Within DFT (r2SCAN), the (101) surface of Cd (I4/mmm) (13.9 Å film) is found to have a mean distance to the nearest neighbour of 2.979 Å, a distance between the film's outermost nuclei of 12.15 Å and a shortest distance between two atoms of 2.939 Å.

The (112̄0) face of MgCd₃Te₄ (R3m, no. 160) (film 11.5 angstroms in thickness) was studied in DFT (PBEsol), where its mean distance to the nearest neighbour equals 2.766 Å, its distance between the film's outermost nuclei equals 9.607 Å and its shortest distance between two atoms equals 2.731 Å.

Within DFT-LDA, the (110) face of Nb₂Cr₂CN (P4mm, no. 99) (film 6.4 angstroms in thickness) (remark: doubtful) is found to have a mean distance to the nearest neighbour of 1.999 Å, a distance between the film's outermost nuclei of 4.648 Å and a shortest distance between two atoms of 1.920 Å.

Within DFT (PBEsol), the (110) surface of W5Mo2 (C2/m) (4.3 Å film) is found to have a mean distance to the nearest neighbour of 2.484 Å, a distance between the film's outermost nuclei of 3.108 Å and a shortest distance between two atoms of 2.443 Å.

The (100) surface of AgInBi (Imm2) (8.0 Å film) was studied in DFT (PBEsol), where its mean distance to the nearest neighbour equals 2.866 Å, its distance between the film's outermost nuclei equals 7.263 Å and its shortest distance between two atoms equals 2.691 Å.

A 2D form of HfSeS (P3m1, no. 156) (thickness 1 layer) was studied in PBE+D3(BJ), where its mean distance to the nearest neighbour equals 2.589 Å, its height between the outermost atoms equals 3.041 Å and its lattice constant a equals 3.673 Å.

Within DFT (PBEsol), the (111) surface of EuF2 (Fm-3m) (10.0 Å film) is found to have a mean distance to the nearest neighbour of 2.464 Å, a distance between the film's outermost nuclei of 8.170 Å and a shortest distance between two atoms of 2.462 Å.

Within DFT (PBE), the (001) face of NaBiSe₂ (Fd3̄m, no. 227) (film 9.1 angstroms in thickness) is found to have a mean distance to the nearest neighbour of 2.898 Å, a distance between the film's outermost nuclei of 6.071 Å and a shortest distance between two atoms of 2.775 Å.

The (010) surface of NbW3 (Cmmm) (9.0 Å film) was studied in DFT (PBEsol), where its mean distance to the nearest neighbour equals 2.695 Å, its distance between the film's outermost nuclei equals 6.811 Å and its shortest distance between two atoms equals 2.661 Å.

The (001) face of nickel(II) sulfide (Fm3̄m, no. 225) (film 11.6 angstroms in thickness) was studied in DFT (PBEsol), where its mean distance to the nearest neighbour equals 2.229 Å, its distance between the film's outermost nuclei equals 9.775 Å and its shortest distance between two atoms equals 2.184 Å.

Within DFT (PBE), the (100) face of gallium antimonide (I4̄m2, no. 119) (film 13.9 angstroms in thickness) is found to have a mean distance to the nearest neighbour of 2.840 Å, a distance between the film's outermost nuclei of 11.30 Å and a shortest distance between two atoms of 2.790 Å.

Within DFT (PBE), the (100) face of Ta₂Ga₃ (P4/m, no. 83) (film 16.0 angstroms in thickness) is found to have a mean distance to the nearest neighbour of 2.702 Å, a distance between the film's outermost nuclei of 15.14 Å and a shortest distance between two atoms of 2.655 Å.